DFT results

With HSE06 (relaxed in HSE06), we obtain for oxygen interstitial (O_i) in amorphous In-Zn oxide with In:Zn = 1:5 (at a site where it rests at charge 0 as a peroxide ion, with O bonded to Zn at 1.99 Å, Zn at 2.01 Å, Zn at 2.30 Å, and O bonded to Zn at 1.96 Å, Zn at 2.05 Å, Fermi level at the conduction band minimum, against ½O2) (remark: a learned potential made the glass; not checked against measurements, and a related check on crystals missed; one site in one model) a formation energy (charge 0) of 0.85 eV, a formation energy (charge -1) of 0.90 eV and a formation energy (charge -2) of 0.10 eV.
With rev-vdW-DF2, we obtain for CHOH adsorbed on Si-terminated C49-TiSi2(021) (axes a < c < b) (remark: this method missed its lab check) a formation energy (against CH4(g), H2O(g) and H2(g)) of 1.49 eV.